Simulation summary

| Crystal | Space group | Functional | net spin moment [μ_B/atom] |
|---|---|---|---|
| Cu₂CoSn | Fm3̄m, cubic | WC | 0.22 |